{"compound": "amorphous Si28B6P4O75 (BPSG, 3 B : 2 P : 14 Si)", "system": "one Ar atom, energetically preferred site in one glass model, centered 2.93 Å from the nearest atom of the unperturbed network, closest approach Ar–O at 3.09 Å", "method": "r2SCAN on r2SCAN+rVV10 geometries", "remark": "not checked against measurements; the glass is a bond-switching model", "solution energy (relative to the free gas, negative if bound) [eV]": 0.03}
{"compound": "organosilicate glass (SiCOH) with one methyl group to each Si (modelled as Si22C22O33H66)", "system": "one Ne atom, at one cell's lowest site, centred 2.65 Å from the nearest atom of the undisturbed glass, closest contact Ne to H 2.66 Å", "method": "r2SCAN+rVV10", "remark": "not checked against measurements; the glass is a bond-switching model", "solution energy (relative to the free gas, negative if bound) [eV]": -0.14, "zero-point energy correction to the solution energy [eV]": 0.01}
{"compound": "amorphous La2O3 with one added Cu atom", "system": "net charge -1, Fermi energy at midgap, cell average over ground-state sites", "method": "PBEsol on r2SCAN geometries", "remark": "not checked against measurements; a learned potential made the glass; the glass settled further in some cells", "E_sol vs. bulk Cu [eV]": 2.06, "E_sol vs. isolated Cu atom [eV]": -2.02}
{"compound": "an extra Ga atom in amorphous SiOₓ with x = 1.5", "system": "charge +3, Fermi level at mid-gap, mean over cells' lowest sites", "method": "PBEsol on r2SCAN geometries", "remark": "not checked against measurements; the glass is a bond-switching model; charge or spin leaves the guest in some cells", "E_sol vs. bulk Ga [eV]": 6.69, "E_sol vs. isolated Ga atom [eV]": 3.63}
{"compound": "tantalum disilicide", "space_group": "#180", "system": "substitutional Ni impurity at the Si site", "method": "DFT (r2SCAN)", "remark": "not checked against measurements", "heat of solution of nickel (references: bulk Ni and bulk Si) [eV]": 0.48}
{"compound": "normal-density amorphous SiO2 generated by bond switching", "system": "one N2 molecule, energetically preferred site in one glass model, centered 2.82 Å from the nearest atom of the unperturbed network, closest approach N–O at 2.89 Å", "method": "r2SCAN on r2SCAN+rVV10 geometries", "remark": "not checked against measurements; the glass is a bond-switching model", "solution energy (relative to the free gas, negative if bound) [eV]": -0.02}
{"compound": "titanium carbide", "space_group": "#225", "system": "Au in an interstitial position", "method": "DFT (r2SCAN)", "remark": "not checked against measurements; it pushes an atom of C off its site", "impurity formation energy of Au with μ_Au = E_bulk(Au) [eV]": 7.66}
{"compound": "an extra Ga atom in porous organosilicate glass (SiCOH) with two methyl groups to three Si", "system": "charge +2, Fermi level at mid-gap, mean over cells' lowest sites", "method": "HSE06 on r2SCAN geometries", "remark": "not checked against measurements; the glass is a bond-switching model", "E_sol vs. isolated Ga atom [eV]": 1.80}
{"compound": "amorphous organosilicate dielectric (SiCOH) with a CH2 bridge fraction of 0.25 (model composition Si32C16O48H32)", "system": "one Ar atom, energetically preferred site in one glass model, centered 2.8 Å from the nearest atom of the unperturbed network, closest approach Ar–H at 2.83 Å", "method": "r2SCAN on r2SCAN+rVV10 geometries", "remark": "not checked against measurements; the glass is a bond-switching model", "solution energy (relative to the free gas, negative if bound) [eV]": -0.08}
{"compound": "interstitial Ru solute atom in hydrogen-containing amorphous silicon nitride (SiN:H, 20% H)", "system": "net charge -1, Fermi energy at midgap, cell average over ground-state sites", "method": "r2SCAN+rVV10 on r2SCAN geometries", "remark": "not checked against measurements; the glass is a bond-switching model; the glass settled further in some cells", "E_sol vs. bulk Ru [eV]": 2.32, "E_sol vs. isolated Ru atom [eV]": -4.35}
{"compound": "glassy Si2N2O", "system": "one Kr atom, energetically preferred site in one glass model, centered 3.21 Å from the nearest atom of the unperturbed network, closest approach Kr–O at 3.26 Å", "method": "PBE0-D3(BJ) on r2SCAN+rVV10 geometries", "remark": "not checked against measurements; a learned potential made the glass", "solution energy (relative to the free gas, negative if bound) [eV]": -0.32}
{"compound": "amorphous TeO2 with one added Cu atom", "system": "net charge +2, Fermi energy at midgap, cell average over ground-state sites", "method": "r2SCAN+rVV10 on r2SCAN geometries", "remark": "not checked against measurements; a learned potential made the glass", "E_sol vs. bulk Cu [eV]": 0.61, "E_sol vs. isolated Cu atom [eV]": -3.53}